{"compound": "Cl1 I2 Zr1", "space_group": "Cmcm, no. 63", "method": "r2SCAN+rVV10", "magnetic moment per atom [μ_B/atom]": 0.00}
{"compound": "B1 Pd2", "space_group": "Pnnm, no. 58", "method": "r2SCAN+rVV10", "magnetic moment per atom [μ_B/atom]": 0.00}
{"compound": "TiCoNiBe3", "space_group": "P-6m2", "method": "r2SCAN", "remark": "the magnetic order is undecided", "magnetic moment per atom [μ_B/atom]": 0.11}
{"compound": "Mg2V3CN4", "space_group": "R-3m", "method": "r2SCAN", "remark": "the magnetic order is undecided", "magnetic moment per atom [μ_B/atom]": 0.11}